Simulation summary

Compound & Symmetry & System & Theory & Remark & Result \\
\hline
bare Co(0001) & - & surface Co atom (bonded to 9 Co, and to Si of the adsorbate; level with the adsorbate-free surface's top heavy atom) beside reacted SiI4 (split into Si (on Co) and 4 × I (on Co)), coverage 1.19 per nm² & r2SCAN+rVV10 & other products may be lower & shortest bond length Co-Co 2.38 Å; longest bond length Co-Co 2.48 Å; bond length Co-Si (to the adsorbate) 2.25 Å \\
Ge_i in Si-rich a-SiN:H with 13 at.% H & - & cell average, taking the minimum-energy configuration from each cell & r2SCAN+rVV10 on r2SCAN geometries & not checked against measurements; the glass is a bond-switching model & transition level above valence band (+2/0) 0.06 eV \\
Cu/Mg(0001) (single adatom, B step, triangular microfacet) & - & - & RPBE & the adatom is metastable, as it's lower once it enters or rearranges the surface & energy at the step's foot relative to the terrace -0.627 eV \\
a 6-atom W cluster on bare α-MoO3(010) & - & lowest form found, unreacted with the surface & rev-vdW-DF2 & the same calculation in r2SCAN+rVV10 missed its lab check; may include a change of the surface itself; an atom lies within the surface; includes a change of depth between the clusters; a larger cell may hold a lower, longer shape; rests on an intact structure that is metastable against reacting with the surface & energy to split into adsorbed clusters of 4 and 2 atoms -1.95 eV \\
(110) face of GaP, otherwise bare & - & reaction H2(g) + CH3* → H* + CH4(g) (exchange with a surface group; the molecule's H atom bonds to the surface group's C atom, and the rest of the molecule stays on the surface) at a surface Ga atom, one P neighbour carrying H, 1.25 nm² slab cell & rev-vdW-DF2//r2SCAN+rVV10 & not checked against measurements & reaction energy (from the separated reactants to the separated products) 0.00 eV; reaction energy (from the separated reactants to the adsorbed products, before desorption) -0.18 eV; desorption energy of the gaseous product 0.18 eV \\
free-standing rutile (P42/mnm) GeO$_{2}$(101) slab with 6 cation layers & - & 2×1 surface supercell (46 Å²), each surface carrying 2 additional O as peroxo species & r2SCAN+rVV10 & not checked against measurements & surface stress along the cell's 8.81 Å edge (positive if tensile) -0.20 N/m; surface stress perpendicular to the cell's 8.81 Å edge (positive if tensile) -0.62 N/m; magnitude of the shear surface stress along the cell's 8.81 Å edge 0.44 N/m \\
gaseous BH(NEtMe) & - & name: (ethylmethylamido)hydridoboron & binary-encounter-Bethe (BEB) theory on G0W0 levels//ωB97X-D3(BJ) & not checked against measurements & electron-impact ionization rate coefficient (Maxwellian electrons, kT = 2 eV) 4.9e-16 m³/s; electron-impact ionization rate coefficient (Maxwellian electrons, kT = 3 eV) 3.2e-15 m³/s; electron-impact ionization rate coefficient (Maxwellian electrons, kT = 5 eV) 1.9e-14 m³/s; electron-impact ionization rate coefficient (Maxwellian electrons, kT = 10 eV) 9.5e-14 m³/s \\
inward Cl diffusion step at the NiSi(111) surface terminated by Ni and Si & - & axes b < a < c, 1.3 Cl atoms/nm², from its most stable site on the surface to that 2.15 to 4.3 Å deep & rev-vdW-DF2 + harmonic transition-state theory & not checked against measurements; a whole plane shifted sideways, so it may depend on the slab's size; rough, as the saddle is mainly a motion of other atoms; the saddle leads to a state with a displaced host atom & log10 of the rate constant in s⁻¹ (200 °C) -61.4; log10 of the rate constant in s⁻¹ (300 °C) -48.6; log10 of the rate constant in s⁻¹ (400 °C) -39.6 \\
B1 magnesia & - & substitutional Pd on the Mg site, charge +1, spin 1/2, about D4h symmetry, nucleus: Pd with 6 O at 2.05 to 2.21 Å, part of the defect and with the most spin & HSE06 & transition-metal guests' couplings missed their lab check; the orbital term is left out, and may be large & axial ¹⁰⁵Pd hyperfine coupling b (A∥ = a + 2b) -37.2 MHz \\
amorphous 1:3:2 indium-gallium-zinc oxide & - & Ga atom (neighbours O at 1.86, 1.89 and 1.94 Å; H at 1.57 Å; nearest metal Ga at 2.78 Å; 1.57 Å from the defect) at an O vacancy holding one H (charge +1; as H on metal; the missing O was bonded to 2 Ga and 1 Zn; nearest metals Ga at 1.8 Å, Zn at 2.0 Å, Ga at 2.8 Å, Zn at 3.3 Å and Ga at 3.5 Å) & r2SCAN & not checked against measurements; a learned potential made the glass; includes a lasting rearrangement of the glass; without the cell's charged background, about 0.2 eV higher per unit of positive charge; with the core hole its sign may differ & initial-state Ga 1s binding-energy shift (relative to its element's mean in the defect-free film) 0.41 eV; initial-state Ga 1s binding-energy shift (relative to the same atom without the defect) 0.01 eV \\
HfSiO$_{4}$ glass & - & reaction Si-O + HBr → Si-Br + H-O of one molecule with one Si-O bond, at a typical Si–O–Si linkage of 138°, breaking bond 1.62 Å, target Si bonded to 4 O, leaving O to 2 Si & PBE0-D3(BJ) on r2SCAN+rVV10 geometries & a learned potential made the glass & theoretical gap of the cell at Γ (before the molecule comes) 6.57 eV; theoretical gap of the cell at Γ (with the molecule beside it, before it reacts) 5.38 eV; theoretical gap of the cell at Γ (at the transition state) 4.76 eV; theoretical gap of the cell at Γ (in the product) 5.96 eV \\
vanadium aluminum carbide (V$_{2}$AlC) & P6$_{3}$/mmc & vacancy-mediated In diffusion, on the Al sublattice, in a pair with one Al vacancy & optB86b-vdW on r2SCAN geometries & not checked against measurements & solute-vacancy binding energy (positive if they attract) 0.17 eV \\